Simulation summary

We ran r2SCAN on rhombohedral Rb3Al2GaBi3H3 [R3] and found that its electron effective mass is 0.05 m0. We ran r2SCAN on trigonal MgZn7S5Se3 [P3m1] and found that its electron effective mass is 0.18 m0.